## AlGaB2P4 (space group P-42m)
PBE results
orientationally averaged effective hole mass (harmonic average): 0.290 m0
Voigt–Reuss–Hill shear modulus: 79.24 GPa
VRH Young's modulus: 191.5 GPa
ω_max(Γ) of the simulation cell: 664.5 cm⁻¹

## GaAl4P5 (space group I-4)
PBEsol results
orientationally averaged effective hole mass (harmonic average): 0.319 m0

## CdCl2 (space group R-3m), sheet, 1 layer
r2SCAN+D4 results
remark: doubtful
orientationally averaged effective hole mass (harmonic average): 1.121 m0

## Ba2Sr3Ta2Nb2O15 (space group P3m1)
PBE results
orientationally averaged effective hole mass (harmonic average): 1.443 m0

## rhombohedral BN, two-dimensional crystal, 2-layer
r2SCAN+rVV10 results
orientationally averaged effective hole mass (harmonic average): 1.460 m0

## In2GaAl2As5 (space group R3m)
PBE+D3(BJ) results
orientationally averaged effective hole mass (harmonic average): 0.104 m0

## Bi2Te3 (space group R-3m), two-dimensional crystal, 1 monolayer
PBE+D3(BJ) results
orientationally averaged effective hole mass (harmonic average): 0.423 m0

## Ga3SeS2 (space group C2/m)
vdW-DF-cx results
orientationally averaged effective hole mass (harmonic average): 0.323 m0

## Sb2S3 (space group Pnma), two-dimensional crystal, 1 monolayer
PBE+D3 results
orientationally averaged effective hole mass (harmonic average): 1.047 m0

## TiGeSi2N4O2 (space group P1)
PBE+U results
remark: doubtful
orientationally averaged effective hole mass (harmonic average): 1.786 m0

## PbSiCS (space group R3m), two-dimensional crystal, 2-layer
r2SCAN results
orientationally averaged effective hole mass (harmonic average): 0.461 m0

## Ge2SnSiO8 (space group P1)
PBE results
remark: doubtful
orientationally averaged effective hole mass (harmonic average): 7.869 m0

## Na2TaNbO6 (space group P4/mmm)
PBEsol results
remark: doubtful
orientationally averaged effective hole mass (harmonic average): 1.803 m0

## ScIn2GaO6 (space group R3)
LDA results
remark: doubtful
orientationally averaged effective hole mass (harmonic average): 1.964 m0

## InGa2P2As (space group Imm2)
PBE results
orientationally averaged effective hole mass (harmonic average): 0.106 m0
Voigt–Reuss–Hill shear modulus: 39.80 GPa
VRH Young's modulus: 99.13 GPa
polycrystalline Poisson's ratio ν (Hill average): 0.245
H_V (empirical estimate): 6.010 GPa

## CdI2-type HfSe2
GLLB-SC results
orientationally averaged effective hole mass (harmonic average): 0.317 m0

## Cu6In3Al2GaO12 (space group P-31m)
PBE results
remark: doubtful
orientationally averaged effective hole mass (harmonic average): 3.252 m0

## HfZrBr7Cl (space group P1)
optB88-vdW results
remark: doubtful
orientationally averaged effective hole mass (harmonic average): 1.414 m0

## Th2SeS5 (space group Pm)
r2SCAN+D3(BJ) results
orientationally averaged effective hole mass (harmonic average): 1.213 m0
Voigt–Reuss–Hill shear modulus: 16.04 GPa
VRH Young's modulus: 41.39 GPa
ΔE_mix vs. P21/m ThSe3 and P21/m ThS3: -6.437 meV per atom
polycrystalline Poisson's ratio ν (Hill average): 0.290

## Sb4Se3TeS2 (space group Cm)
r2SCAN+D4 results
orientationally averaged effective hole mass (harmonic average): 0.334 m0

## ZnSc2N2F2 (space group F-43m)
PBE results
remark: doubtful
orientationally averaged effective hole mass (harmonic average): 3.093 m0

## Al2ZrO5 (space group Cmcm)
PBEsol results
orientationally averaged effective hole mass (harmonic average): 1.126 m0
Voigt–Reuss–Hill shear modulus: 78.29 GPa
VRH Young's modulus: 203.2 GPa
ω_max(Γ) of the simulation cell: 837.5 cm⁻¹
polycrystalline Poisson's ratio ν (Hill average): 0.298
speed of sound (longitudinal, polycrystalline): 8.047 km/s

## KNaTaNbO6 (space group Pmmm)
PBEsol results
remark: doubtful
orientationally averaged effective hole mass (harmonic average): 1.803 m0

## ZnSnO3 (space group C2/m)
PBE+D3 results
remark: doubtful
orientationally averaged effective hole mass (harmonic average): 2.761 m0

## CsTlMg2Cl6 (space group P-6m2)
LDA results
orientationally averaged effective hole mass (harmonic average): 1.625 m0

## HfSSe (space group P2/m), two-dimensional crystal, 2-layer
r2SCAN+D3(BJ) results
orientationally averaged effective hole mass (harmonic average): 0.209 m0

## FeTeS (space group Pmn21)
optB86b-vdW results
orientationally averaged effective hole mass (harmonic average): 0.632 m0

## MgBiSbO6 (space group P4_2nm)
r2SCAN results
orientationally averaged effective hole mass (harmonic average): 1.548 m0
ΔE_mix vs. P42/mnm MgBi2O6 and P42/mnm MgSb2O6: 2.803 meV per atom

## Th4O4Se3S (space group I4mm)
r2SCAN+D3(BJ) results
orientationally averaged effective hole mass (harmonic average): 0.387 m0

## BiTeI (space group P3m1), two-dimensional crystal, 2-layer
r2SCAN+SOC results
orientationally averaged effective hole mass (harmonic average): 0.718 m0

## In2Ga4Se3S3 (space group Cm)
r2SCAN+D3(BJ) results
orientationally averaged effective hole mass (harmonic average): 0.375 m0

## Sb3Ga3Se6Te2S, sheet
PBEsol results
remark: doubtful: the gap is so narrow that the bands may be inverted
orientationally averaged effective hole mass (harmonic average): 0.344 m0